First-principles data

DFT-PBEsol predicts that Zn5S2Se3 (#44) (+2.4% strain applied along the [010] axis) (remark: without LO-TO splitting) has a maximum zone-center phonon frequency (no LO-TO splitting) of 318 cm⁻¹.
PET-MAD-S 1.6 (machine-learned potential) gives Hf2VMo2 (R-3m) a lowest zone-centre optic mode frequency (negative when imaginary) of 121.7 cm⁻¹.
AM05 predicts that RhCuAs (F-43m) has an E_form of -0.09 eV/atom.
DFT-PBEsol gives Ag3CdPt6 (#6) ((010) biaxial strain, ε∥ = +2.25%, ε⊥ = 0) (remark: without LO-TO splitting) a maximum zone-center phonon frequency (no LO-TO splitting) of 190 cm⁻¹.
SOGGA gives PtRuSc2 (#123) (under biaxial strain of +3% in the (100) plane) (remark: without LO-TO splitting) a maximum zone-center phonon frequency (no LO-TO splitting) of 311 cm⁻¹.
AM05 predicts that VRuPtAu (Pmmm) has a total magnetic moment per atom of 0.11 μB per atom.
DFT-HSE06 predicts that GaKC2O6 (#148) (at the lattice parameters of KAlC2O6) has a computed band-gap energy of 6.01 eV.
HSE06+BSE gives Ti2Sc2O7 (#12) a binding energy of the lowest Q = 0 exciton of 1.157 eV, an excitation energy of the lowest-lying bright excitonic state of 4.458 eV and a n_BSE(589 nm) of 2.202.
DFT-PBEsol gives Hg2CdMg2Te5 (#160) (remark: without LO-TO splitting) a maximum zone-center phonon frequency (no LO-TO splitting) of 264 cm⁻¹.
evGW@r2SCAN gives SnCuYSe2S (#9) (under biaxial strain of -1.2% in the (100) plane) a computed band-gap energy of 2.00 eV.
PBEsol+DMFT gives γ-TiAl (P4/mmm) (+2.4% shear strain between [001] and [110]) a largest screened d-shell local moment in the paramagnetic phase of 0.309 μ_B, a largest equal-time local magnetic moment of any d shell of 1.662 μ_B and a quasiparticle mass renormalisation of 1.304.
DFT-r2SCAN gives AuKSeS (#26) a me* of 0.67 m_0.
DFT-PBEsol predicts that Cu6Tl2SeS3 (#8) has an E_form of -0.22 eV/atom.
DFT-HSE06 predicts that WAlO4 (C2/m) (-1% biaxial strain in the (010) plane) has a longest center-to-vertex distance in the W coordination polyhedron of 2.021 Å and a strain along the (010) plane normal of 0.632 %.
r2SCAN+rVV10 gives NiIrBa2 (#160) a V/N of 33.0 Å³ per atom.
DFT-PBEsol gives TiAuAl (P-6m2) (remark: without LO-TO splitting) a maximum zone-center phonon frequency (no LO-TO splitting) of 344 cm⁻¹.